Simulation summary

A neutral V_{Au} center (10-fold site) in tetragonal MgAu5Bi [P4/mmm, no. 123] (28-atom simulation cell, with respect to the elemental phases) was studied in PET-MAD-S 1.6 (machine-learned potential), where its formation energy equals 0.52 eV.